When orthorhombic PbCd2Se3 in Imm2 is calculated with MS1 (remark: doubtful), the direction-averaged hole mass m_h (harmonic mean) is 1.002 m_e.

When cubic TaIrGe in F-43m is calculated with B3PW91, the calculated lowest direct bandgap is 2.894 eV.

We ran r²SCAN+D3(BJ) on trigonal Hf2PtS6 in P-3m1 (-1% [11-20] uniaxial strain) and found that its calculated lowest direct bandgap is 1.685 eV.

We ran DFT (LDA) on cubic BaSrNb2O6 in Fm-3m (pressurized to 2.5 GPa) and found that its calculated bandgap is 0.00 eV.

When trigonal InMnGaF6 in P312 ((0001) in-plane biaxial strain of +3%, no out-of-plane cell relaxation) is calculated with DFT-PBEsol, the lowest optical-branch frequency at the BZ center (negative for an imaginary mode) is 37.61 1/cm.

When CaRhP in P-6m2 is calculated with DFT-r2SCAN (remark: doubtful), the density of states within about 0.2 eV of the Fermi energy is 0.703 states/eV per atom.

When cubic MnNiPtAl in F-43m is calculated with r²SCAN+rVV10, the magnetic moment is 1.17 Bohr magnetons per atom.

When CaIn2SnO6 in R3 (at 6 GPa) is calculated with PET-OMat-S (machine-learned potential), the lowest optical-branch frequency at the BZ center (negative for an imaginary mode) is 130.3 1/cm.

When CsNaPtH2 in R3m is calculated with DFT-HSE06, the atomic volume is 28.3 Å^3/atom.

When orthorhombic CaIn2Zn2 in Fmmm is calculated with DFT (LDA), the density of states within about 0.4 eV of the Fermi energy is 0.370 states/eV per atom.

When monoclinic SrVO2 in C2/m is calculated with DFT-r2SCAN, the calculated bandgap is 1.39 eV.

We ran HISS on orthorhombic Zr2TiN3 in Immm and found that its density of states within about 0.2 eV of the Fermi energy is 0.306 states/eV per atom.

We ran DFT-r2SCAN on cubic BeZn3S4 in P-43m (+0.8% [001] uniaxial strain) and found that its atomic volume is 18.2 Å^3/atom.

We ran DFT-r2SCAN on monoclinic Li2Ga2S3Se in C2 and found that its electron effective mass is 0.35 m_e.

We ran DFT-r2SCAN on orthorhombic TiW2Pt in Ama2 and found that its calculated density is 16.19 g/cm³, its ⟨d_NN⟩ is 2.546 Å, its lattice constant a is 5.025 Å, its b is 7.121 Å, its cell length c is 7.002 Å and its ⟨d⟩ from the W site to its 14 NNs is 2.909 Å.

We ran MACE-MPA-0 (machine-learned potential) on tetragonal Sr2In2O5 in P4/mmm and found that its lowest optical-branch frequency at the BZ center (negative for an imaginary mode) is -105.6 1/cm.

We ran DFT-HSE06 on SrAuAs in P-6m2 (on the lattice of SrAuP) and found that its density of states within about 0.2 eV of the Fermi energy is 0.132 states/eV per atom.

We ran DFT-HSE06 on hexagonal Ti3Ir2NiAl3 in P-62m ((0001) plane strained biaxially by +1.5%) and found that its atomic volume is 14.9 Å^3/atom.

When hexagonal Nb4VC2N3 in P-6m2 is calculated with DFT-PBEsol, the lowest optical-branch frequency at the BZ center (negative for an imaginary mode) is 98.62 1/cm, the phonon resistivity ρ_ph perpendicular to c at T = 300 K is 25.56 μΩ-cm, the phonon-limited resistivity along the c axis at 300 K is 361.1 μΩ-cm, the electron-phonon coupling constant λ is 0.403 and the mean free path of electrons at 300 K is 4.368 nm.

We ran DFT-PBEsol on orthorhombic SrO2 in Immm (-2% [100] uniaxial strain) and found that its calculated bandgap is 1.99 eV.

When BaCN2 in R-3m is calculated with DFT-PBEsol, the lowest optical-branch frequency at the BZ center (negative for an imaginary mode) is 162.6 1/cm.

We ran DFT-r2SCAN on NbPO5 in P4/nmm (+0.8% biaxial strain in the (100) plane) and found that its lowest optical-branch frequency at the BZ center (negative for an imaginary mode) is 30.53 1/cm.

When tetragonal Hf3Co2Cu in P4/mmm is calculated with DFT-r2SCAN, the E_f is -0.21 eV per atom.

We ran r²SCAN+SOC on BaCu4As2 in Cmmm (on the lattice of BaCu4P2) and found that its density of states within about 0.2 eV of the Fermi energy is 0.358 states/eV per atom.